First-principles data

Bᵢ in Ta₂AlC [P6₃/mmc] (B takes a site of C and pushes that atom out, under 1 bar each of B2H6 and H2, if no compound forms) was studied in PBEsol on rescaled r2SCAN geometries (remark: not checked against measurements; the lowest interstitial has a host atom off its site, which may take a high barrier to reach; in the undisturbed crystal it would dissolve less, bind to vacancies more strongly and perhaps move faster), where its log10 of the boron solubility (atoms per host atom) at 100 °C equals -9.1 and its log10 of the boron solubility (atoms per host atom) at 400 °C equals -2.8.
Within r2SCAN meta-GGA, Bᵢ in Ru₂Al₃ [I4/mmm] (under 1 bar each of B2H6 and H2, if no compound forms) (remark: not checked against measurements; beyond the dilute limit, so only a formal value) is found to have a log10 of the boron solubility (atoms per host atom) at 800 °C of 0.3.
Within r2SCAN meta-GGA, Bᵢ in TiAlN₂ [I4₁/amd] (under 1 bar each of B2H6 and H2, if no compound forms) (remark: not checked against measurements) is found to have a log10 of the boron solubility (atoms per host atom) at 100 °C of -72.9, a log10 of the boron solubility (atoms per host atom) at 400 °C of -38.1 and a log10 of the boron solubility (atoms per host atom) at 800 °C of -21.9.
Bᵢ in Ti₂AlN [P6₃/mmc] (under 1 bar each of B2H6 and H2, if no compound forms) was studied in r2SCAN+rVV10 on rescaled r2SCAN geometries (remark: not checked against measurements), where its log10 of the boron solubility (atoms per host atom) at 100 °C equals -3.0.